We ran MGGAC on neutral antisite manganese on the aluminum sublattice (Mn(Al)) in Al2Mn2V3 [R-3m, no. 166] (calculated in a cell of 28 atoms) (remark: doubtful: the cells may be in different spin or electronic states, so their differences needn't come from the stated change) and found that its spin polarization ratio near the Fermi energy is 17.62 % and its total magnetic moment per cell is 15.87 Bohr magnetons.